Calculated properties

Within HSE06, Ti3Mo2Si2C7 (space group R3m, #160) (-2.25% (0001) biaxial strain, out-of-plane dimension fixed) is found to have a calculated VBM–CBM gap of 0.00 eV.

Within PBEsol, Li3LuBr6 (lithium lutetium bromide) (space group R3, #146) (remark: doubtful) is found to have a CBM effective mass of 1.54 m₀.

Within HSE06, Ag3Co3Se5S (space group Cm) (remark: doubtful: the cell and its end members may not have kept one structure) is found to have a ΔH_mix relative to AgCoS2 (R-3m) and AgCoSe2 (R-3m) of 6.143 meV per atom.

Within N12, Ti6In2O (space group P-3m1) is found to have a mean density of states in a window of roughly ±0.2 eV centred on E_F of 1.162 states/eV per atom.

Within Stillinger-Weber (force field), Zn4SSe2Te (space group Pmm2, #25) is found to have a Voigt–Reuss–Hill shear modulus of 32.60 GPa, a Young's modulus E in the Hill approximation of 86.18 GPa, an isotropic Poisson ratio (VRH) of 0.322, a v_L (polycrystal) of 4.934 km s⁻¹, a transverse sound velocity v_t of the polycrystalline aggregate of 2.530 km s⁻¹ and a Debye temperature (elastic) of 294.1 K.

Sc3HfZr2Ni6 intermetallic (space group C2/m, #12) (+2% (001) biaxial strain, out-of-plane dimension fixed) was studied in r2SCAN, where its mean density of states in a window of roughly ±0.4 eV centred on E_F equals 0.796 states/eV per atom, its ΔE vs. the undeformed cell equals 10.57 meV per atom and its average in-plane normal stress (+ tensile, − compressive) equals 5.052 GPa.

Within GAM, In4N2PSb (space group P3m1, #156) is found to have a wavenumber of the lowest-lying optical phonon at the Brillouin zone centre (negative if imaginary) of 29.77 cm-1.

Within r2SCAN, SrYCd4 (space group I-4m2) (on the lattice of SrYGa4) is found to have an avg. NN distance r_NN of 2.732 Å and a mean Cd-site bond distance (CN = 3) of 2.482 Å.